[r²SCAN] rhombohedral Ti₂GaC (R3m, #160): phonon-limited basal-plane resistivity at 300 K = 10.60 μΩ cm, phonon-induced electrical resistivity in the c direction at 300 K = 102.2 μΩ cm, electron-phonon mass enhancement parameter λ = 0.181, conduction-electron mean free path at 300 K = 12.90 nm
[GGA-PBEsol] orthorhombic ZrPb₂ (Cmcm, #63): atomic volume = 24.6 A^3/atom
[optB88-vdW] SrPdSb (P63/mmc): ΔEf = -0.93 eV per atom
[GGA-PBEsol] orthorhombic Pb₂CGe (Fmm2, #42): near-Fermi-level density of states (DOS, window half-width ≈ 0.2 eV) = 0.341 states/eV per atom, average Fermi velocity = 7.216 10⁵ m/s